c-silicon, iridium at a substitutional site, charge 0, spin 1/2, about C3v symmetry, nucleus: Si with 4 Si at 2.36 Å, 7.79 Å from the atom with the most spin, mean of 3 alike by DD-PBE0 on HSE06 geometries => ∫(ρ↑ − ρ↓) dV over the atom's Voronoi cell 0.008 electrons
MoO2F adsorbed on Mo(110) by r2SCAN+rVV10//rev-vdW-DF2 (remark: the same calculation in rev-vdW-DF2 missed its lab check on binding energies) => adsorption free energy in the harmonic approximation at 200 °C and 10 Pa -4.29 eV, adsorption free energy in the harmonic approximation at 300 °C and 10 Pa -4.01 eV, adsorption free energy in the harmonic approximation at 400 °C and 10 Pa -3.73 eV
bare wurtzite ZnO(10-10), surface Zn atom (bonded to 3 O, and to N of the adsorbate; level with the adsorbate-free surface's top heavy atom; Zn-O 1.91 to 2.01 Å, Zn-adsorbate N 2.04 Å) beside the adsorbed product of the step Hf(NMe2)4 → Hf(NMe2)3* + NMe2*, coverage 0.75 per nm² by r2SCAN ΔSCF on r2SCAN+rVV10 geometries (remark: its lab check passed, but had no case like this; the product may have lower forms) => ΔE_B(Zn 2p3/2) relative to the substrate line -0.02 eV, initial-state contribution to the Zn 2p3/2 core-level shift relative to the substrate peak 0.02 eV, ΔBE_final(Zn 2p3/2) vs. substrate peak -0.04 eV
Pd–Xe pair (neutral atoms, isolated), lowest state found, V(r)/(Z_1Z_2e²/4πε_0r) by scalar-relativistic r2SCAN (remark: not checked against measurements) => φ(r = 2.4 Å) -3.57e-05